[r2SCAN with HSE06 band edges] MgSO4·H2O (C2/c), F on O's site, site 4e at 0 0.88 0.25, in the growth that favours it most: formation energy with the Fermi level at midgap = 1.88 eV
[r2SCAN] K₂SrCr₂O₈ (R3̄m, no. 166), (011̄2)-oriented surface, outermost layer O, subsurface K: outward relaxation of surface O atoms relative to the slab center = 0.08 Å
[r2SCAN] YPd₂GeSi (I4mm, no. 107), (101)-oriented surface, outermost layer Pd, subsurface Si: work function = 4.89 eV
[HSE06] Mg₄VN₄ (P1̄, no. 2), (001)-oriented surface, outermost layer half a plane of Mg, subsurface N, from the bulk band edges: electron affinity χ = 3.68 eV
[HSE06] Sr₄Se₃S (R3̄m, no. 166), substitutional bromine on the selenium site, on the 6c site with fractional coordinates (0, 0, 0.25): (+1/0) defect level above the top of the valence band = 3.04 eV, (+1/0) defect level below the bottom of the conduction band = 0.05 eV
[HSE06] Ga7AlO12 (P-1), O vacancy, site 2i at 0.45 0.22 0.44 (remark: further charges may be stable): (+2/0) defect level above the top of the valence band = 2.93 eV, (+2/0) defect level below the bottom of the conduction band = 1.44 eV
[HSE06] layered perovskite lanthanum dititanate (P2₁, no. 4), lanthanum interstitial: (+3/+2) defect level above the top of the valence band = 3.69 eV, (+3/+2) defect level below the bottom of the conduction band = 0.87 eV
[r2SCAN] Zr2AlC MAX phase (P63/mmc): ΔEf = -0.74 eV atom⁻¹
[r2SCAN] monoclinic gallium oxide, beryllium–zinc defect pair (Be(Ga)–Zn(Ga)) (remark: the host may rearrange around Be_Ga–Zn_Ga(+2); the host may rearrange around Be_Ga–Zn_Ga(+1)): (+2/+1) defect level above the top of the valence band = -0.35 eV
[HSE06] C₆H₆Cl₂FeN₂S₂ (C2/c, no. 15), (100)-oriented surface, outermost layer H, subsurface C, from the bulk band edges: VBM depth below vacuum = 4.15 eV
[r2SCAN] Sr₆GaN₅ (P6₃/mcm, no. 193), (101̄2)-oriented surface, outermost layer Sr, subsurface N, from the bulk band edges: electron affinity χ = 1.70 eV
[r2SCAN] Mg₂Te₃O₈ (C2/c, no. 15), (201)-oriented surface, outermost layer Te (out of MgTe), subsurface O, O, O, O, Mg (out of MgTe), Te, MgTe, O, O, O, O, O, O, O, O, MgTe and Te, from the bulk band edges: electron affinity χ = 2.45 eV